Computed values

compound; space group; system; theory; remark; result
substitutional Pd on the Ni site 3.8 Å below the Ni-terminated δ-Ni2Si(100) surface; -; axes chosen so that b < a < c; r2SCAN+rVV10 on rescaled rev-vdW-DF2 geometries; "the same calculation in rev-vdW-DF2 missed its lab check on pure metals; the clean slab may be magnetic"; E_sub (Pd from Pd(s), Ni to FM Ni(s)) 0.30 eV
thermal ALD of NiSi on Ni/Si-terminated NiSi(010) (axes b < a < c) from Ni(acac)2, then SiH4; -; doses: 10 Pa for 2 s then 100 Pa for 10 s, with 5 s purges, acac: acetylacetonate; a mean-field microkinetic model on optB88-vdW//rev-vdW-DF2 (worse than guessing on published processes); "this model missed its lab check; the precursor already loosens a ligand as it lands; the model has no sink for the precursor's carbon, so any that stays limits growth; saturation is unsure, as dense layers rebuild the surface; no growth of NiSi, with solid SiO2 favoured; that may be false, as this functional puts deposition too far uphill"; "net Ni GPC at 100 °C 0.00 atoms/nm²; net Si GPC at 100 °C 0.00 atoms/nm²; net Ni GPC at 200 °C 0.00 atoms/nm²; net Si GPC at 200 °C 0.0088 atoms/nm²; net Ni GPC at 300 °C 0.00 atoms/nm²; net Si GPC at 300 °C 0.00 atoms/nm²"
C; Fd-3m; Re on C's site, charge +1, spin 1, about Td symmetry; PBEsol on HSE06 geometries; -; "total spin population on the C atoms 0.66 electrons; total spin population on the Re atoms 1.34 electrons"
GaSb; F-43m; in shear on (111) along [11-2], other stresses relaxed; r2SCAN; -; "Cauchy shear stress at 21% shear strain 3.85 GPa; Cauchy shear stress at 24.5% shear strain 4.01 GPa; Cauchy shear stress at 28% shear strain 4.08 GPa; Cauchy shear stress at 31.5% shear strain 4.07 GPa; Cauchy shear stress at 35% shear strain 3.99 GPa"
monoclinic HfO2; P21/c; Sr on Hf's site next to interstitial Cu, charge 0, spin 1/2, about C1 symmetry, nucleus: Sr with 7 O at 2.27 to 2.48 Å, part of the defect, 3.04 Å from the atom with the most spin; DD-PBE0 on HSE06 geometries; the isotropic part lacks core polarization; "⁸⁷Sr Fermi contact constant a 0.67 MHz; axial part (A∥ − A_iso)/2 of the ⁸⁷Sr hyperfine interaction 0.03 MHz"
Ga2O3 with an amorphous structure; -; O atom (bonded to 3 Ga at 1.83 to 2.00 Å), sample 8, generated by quenching, no defect introduced; r2SCAN; "such values missed their lab check; a learned potential made the glass"; "electric quadrupole coupling constant C_Q of the O-17 nucleus 5.47 MHz; quadrupole asymmetry parameter η 0.54"
protonolysis reaction BBr2OH(g) + H2O(g) → BBr(OH)2(g) + HBr(g); -; -; PW6B95-D3(BJ)//ωB97X-D3(BJ); -; heat of reaction ΔH at 298 K -64.1 kJ mol⁻¹
ZnTe; -; germanium-for-zinc substitution, total magnetization (μB): 0 for q = +2, 1 for q = +1; DD-r2SCAN; "from an extrapolated curve; such barriers missed their lab check, and real ones can be far lower"; classical barrier for electron capture at charge state +2 (configuration-coordinate diagram) 2.10 eV
the aqueous cleavage of the Ge-Si bond of Ge(SiH3)2(OH)-SiH3 (a cluster model of SiGe) by HF with H3O⁺; -; 3 further explicit waters, etchant at 1 mol/L, its parts already together, direct path with no adduct; ωB97M-V/SMD//B3LYP-D4; "this method missed its lab check; ωB97M-V's barriers for Ge and SiGe are far above those from measured etch rates"; "activation free energy at 25 °C (largest rise from the reactants or any earlier minimum) 162.9 kJ mol⁻¹; log10 of the per-bond transition state theory rate in s⁻¹ at 25 °C with 1 M preformed etchant complex -15.7"
PF* dissociation to F* and P* on the Si-terminated Mo5Si3(110) surface; -; -; harmonic transition-state theory on r2SCAN+rVV10//rev-vdW-DF2; the same calculation in rev-vdW-DF2 missed its lab check on barriers; "lg(k_fwd/s⁻¹) at 200 °C 9.9; lg(k_fwd/s⁻¹) at 300 °C 10.3; lg(k_fwd/s⁻¹) at 400 °C 10.6; lg(k_rev/s⁻¹) at 300 °C, site-normalised, unit coverages -0.3"
solid Cr(C10H12O2)(CO)3 (C10H12O2 has SMILES CC1(c2ccccc2)OCCO1); -; 2 formula units per primitive cell of the P-1 molecular crystal; r2SCAN-D4//rev-vdW-DF2; the same calculation in rev-vdW-DF2 missed its lab check on differences between like compounds; "vibrationless sublimation energy Δ_subE at 0 K 114.9 kJ mol⁻¹; Δ_subH at 298 K 108.6 kJ mol⁻¹; D4 dispersion contribution to the static sublimation energy 63.7 kJ mol⁻¹"
TMSDMA on bare TiC(100); -; adsorbed without dissociation, 0.82/nm²; r2SCAN+rVV10; -; "adsorbate net charge from Bader analysis -0.07 e; work function shift upon adsorption -0.77 eV"
an adlayer of atomic F on Al/Cu-terminated η2-CuAl(001) (axes b < c < a); -; 1.23 nm² cell; r2SCAN+rVV10//rev-vdW-DF2; "not checked against measurements; the surface itself rearranges; at best metastable in rev-vdW-DF2; may be far too high, as forms that rebuild the surface were set aside"; "mean formation energy per adsorbate at 10.6 per nm², against F2(g) -4.53 eV; mean formation energy per adsorbate at 13.0 per nm², against F2(g) -4.44 eV"
InN(0001) with co-adsorbed H on surrounding sites; -; reaction AlCH3(g) + NH2* → NH(AlH(CH3))* (insertion in a surface bond) at a surface In atom, three out of four top-layer atoms carry H, as does an In next to the site, 1.30 nm² simulation cell; RPBE//r2SCAN+rVV10; "not checked against measurements; the surface rearranged as it relaxed"; energy of reaction, from isolated reactants to product -2.25 eV
gaseous Si(NMe2)(OMe); -; name: (dimethylamido)(methoxo)silicon; G0W0@ωB97X-D3(BJ)//ωB97X-D3(BJ); -; "EB of occupied level 1 (numbered from the HOMO, degenerate levels grouped) 8.8 eV; EB of occupied level 2 (numbered from the HOMO, degenerate levels grouped) 9.1 eV; EB of occupied level 3 (numbered from the HOMO, degenerate levels grouped) 11.4 eV; EB of occupied level 4 (numbered from the HOMO, degenerate levels grouped) 11.9 eV; EB of occupied level 5 (numbered from the HOMO, degenerate levels grouped) 13.3 eV; EB of occupied level 6 (numbered from the HOMO, degenerate levels grouped) 14.0 eV"
a Ga vacancy near the interface of HfO2 on GaN(0001); -; 6.1 Å into the GaN from interface 1, the Ga face, (0001), of GaN against HfO2, at a site bonded to 4 N; HISS; "one site in one model; shallow levels aren't counted; the defect moves or rebonds away from this site"; "equilibrium charge state with EF = E_VBM of GaN 3 e; charge state with the lowest formation energy for EF at the CBM of GaN -3 e"
Mo3Si; Pm-3n; free-standing 0.74 nm thick (111) film, 11 atomic layers, both faces Si-terminated; PBEsol + non-self-consistent spin-orbit coupling on rescaled r2SCAN geometries; -; DOS at EF 0.820 states/(eV atom)
CoSi2(111) (bare, Si-Co-Si termination); -; I atom (bonded to Co and Si of the surface) of reacted HfI4 (split into HfI3 (on Co and Si) and I (on Co and Si)), at a coverage of 0.91/nm²; RPBE ΔSCF on r2SCAN+rVV10 geometries; "not checked against measurements; other products may be lower"; ΔBE(I 3d5/2) vs. I bonded to Hf in HfI4(g) (adsorbate-free surface work function Φ added) -1.82 eV
Cu2Al3; No. 164; unsupported nanowire of diameter 0.74 nm with its axis along [2-1-10], made, modeled as a periodic Al7Cu5 cell of 12 atoms; PBEsol on rescaled r2SCAN geometries; partly reconstructed from the ideal cut; DOS at EF 0.325 states/(eV atom)
the reaction Mo((CH3)3CN)2(N(CH3)2)2* → Mo((CH3)3CN)2(CH3NCH2)(N(CH3)2)* + H* on Mo(321) precovered with 3.0 N(CH3)2 per nm²; -; 1.67 nm² cell; harmonic transition-state theory on RPBE//rev-vdW-DF2; "any barrier to entering the layer is left out; may be too fast, as any rise to the separated fragments isn't counted; further bonds break past the saddle"; log10(reaction probability per collision from the gas) at 300 °C, site blocking by the layer ignored -77.5
MgO; -; lithium–gallium defect pair (Li(Mg)–Ga(Mg)), charge 0, atom: O with 1 Ga at 1.99 Å, 4 Mg at 2.06 to 2.17 Å and 1 Li at 2.19 Å, 2.0 Å from the defect; HSE06 ΔSCF on r2SCAN geometries; such values missed their lab check; ΔEB(O 1s) relative to the perfect crystal 0.10 eV
In-Ga-O in the amorphous phase (In:Ga at. ratio 1:1); -; "In atom (bonded to 5 O; 3.50 Å from the defect) at an O vacancy with one H 2.1 Å away (charge -1; as H on metal; the missing O was bonded to 1 In and 2 Ga; the metals nearest to the vacant site are Ga at 1.4 Å, In at 1.7 Å, Ga at 2.5 Å, Ga at 3.4 Å and Ga at 3.4 Å)"; r2SCAN; "not checked against measurements; a learned potential made the glass; the structure isn't a minimum in HSE06; metals trap two of the electrons, and in HSE06 such forms are almost never as stable as charge +1; without the cell's charged background, about 0.2 eV higher per unit of positive charge; with the core hole its sign may differ"; "In 1s binding energy shift in the initial-state approximation, relative to the In mean in the pristine film -0.33 eV; initial-state In 1s core-level shift (CLS) from the same atom's binding energy in the pristine structure -0.21 eV"
CuAu-I ordered InGaAs2; -; zinc–silicon defect pair (Zn(Ga)–Si(Ga)), ordered phase of the alloy, minimum-energy defect configuration at each q; r2SCAN; not checked against measurements; "algebraically smallest eigenvalue of Pij, the elastic dipole tensor, in the 0 charge state (positive if the crystal expands) -2.1 eV; intermediate principal elastic dipole component, charge 0 (sign convention: positive = expansive) -1.9 eV; P1 in the 0 charge state (elastic dipole principal values ordered P1 ≥ P2 ≥ P3, positive for dilatation of the crystal) -1.8 eV"
gas-phase abstraction Ir(acac)(cod) + CH3 → Ir(CH3C(O)CHC(CH2)O)(cod) + CH4; -; acac: acetylacetonate, cod: 1,5-cyclooctadiene; ωB97X-D3(BJ); -; "activation entropy at 298 K and 1 bar relative to the separated reactants on the doublet surface -126.6 J/(mol K); zero-point energy correction to the activation enthalpy from separated reactants (doublet pathway) -2.5 kJ mol⁻¹"